Computed values

Formula	Symmetry	System	Method	Remark	Result
wadsleyite (Mg2SiO4)	Imma	Ga on Si's site	r²SCAN, against HSE06's band edges	-	acceptor ionisation energy (E_A − E_V) 1.71 eV; depth ΔE of the deepest defect level from the closer of E_c and E_v 1.71 eV
Cu3POSe3	Cm	B on P's site	r²SCAN, against HSE06's band edges	-	acceptor ionisation energy (E_A − E_V) 0.01 eV; depth ΔE of the deepest defect level from the closer of E_c and E_v 0.28 eV
Li5TaO5	C2/m	Sn on Ta's site	r²SCAN, against HSE06's band edges	-	acceptor ionisation energy (E_A − E_V) 1.37 eV; depth ΔE of the deepest defect level from the closer of E_c and E_v 1.37 eV; defect emission peak energy 2.59 eV; classical carrier capture barrier ΔE_b 1.19 eV
ordered AlSb₀.₇₅As₀.₂₅	P4̄3m	vanadium substituting for Al	r²SCAN+rVV10, against HSE06's band edges	-	acceptor ionisation energy (E_A − E_V) 1.00 eV; depth ΔE of the deepest defect level from the closer of E_c and E_v 0.42 eV
3R-molybdenum diselenide	R3m	Fᵢ defect	a hydrogen-like model (on r²SCAN+rVV10's band mass)	a hydrogen-like estimate	acceptor ionisation energy (E_A − E_V) 0.08 eV; depth ΔE of the deepest defect level from the closer of E_c and E_v 0.08 eV
ordered Ge₀.₅Si₀.₅S₂	I4̄	Bi_{Si} defect	r²SCAN, against HSE06's band edges	-	acceptor ionisation energy (E_A − E_V) 1.75 eV; depth ΔE of the deepest defect level from the closer of E_c and E_v 1.75 eV
Cu2ZnSiTe2Se2	C2	Li on Zn's site	a hydrogen-like model (on r²SCAN's band mass)	a hydrogen-like estimate	acceptor ionisation energy (E_A − E_V) 0.05 eV; depth ΔE of the deepest defect level from the closer of E_c and E_v 0.05 eV
cinnabar-type HgSe	P3221	As on Se's site	r²SCAN+rVV10, against HSE06's band edges	-	acceptor ionisation energy (E_A − E_V) 0.47 eV; depth ΔE of the deepest defect level from the closer of E_c and E_v 0.47 eV
Ti2SnO6	P-31m	Sc on Ti's site	r²SCAN, against HSE06's band edges	-	acceptor ionisation energy (E_A − E_V) 0.68 eV; depth ΔE of the deepest defect level from the closer of E_c and E_v 0.68 eV
ordered BeGeAs₁.₅P₀.₅	C2	Zn_{Ge} defect	a hydrogen-like model (on r²SCAN's band mass)	a hydrogen-like estimate	acceptor ionisation energy (E_A − E_V) 0.04 eV; depth ΔE of the deepest defect level from the closer of E_c and E_v 0.14 eV
CuGa₃As₂Te₂	P4̄m2	Oᵢ defect	r²SCAN+rVV10, against HSE06's band edges	-	acceptor ionisation energy (E_A − E_V) 0.47 eV; depth ΔE of the deepest defect level from the closer of E_c and E_v 0.46 eV
ordered Mg₀.₂₅Cd₀.₇₅Te	Amm2	Li_{Mg} defect	a hydrogen-like model (on r²SCAN+rVV10's band mass)	a hydrogen-like estimate	acceptor ionisation energy (E_A − E_V) 0.07 eV; depth ΔE of the deepest defect level from the closer of E_c and E_v 0.07 eV
Zn2SiO4	I-42d	interstitial F	r²SCAN, against HSE06's band edges	-	acceptor ionisation energy (E_A − E_V) 1.29 eV; depth ΔE of the deepest defect level from the closer of E_c and E_v 1.29 eV
Zn₂WO₄	C2/c	Te_{W} defect	r²SCAN, against HSE06's band edges	-	acceptor ionisation energy (E_A − E_V) 0.52 eV; depth ΔE of the deepest defect level from the closer of E_c and E_v 0.52 eV
wurtzite CdTe	P63mc	P on Te's site	a hydrogen-like model (on r²SCAN+rVV10's band mass)	a hydrogen-like estimate	acceptor ionisation energy (E_A − E_V) 0.07 eV; depth ΔE of the deepest defect level from the closer of E_c and E_v 0.07 eV
CdInPS	R3m	Mn on In's site	r²SCAN+rVV10, against HSE06's band edges	-	acceptor ionisation energy (E_A − E_V) 0.69 eV; depth ΔE of the deepest defect level from the closer of E_c and E_v 0.69 eV; defect emission peak energy 0.62 eV; classical carrier capture barrier ΔE_b 0.37 eV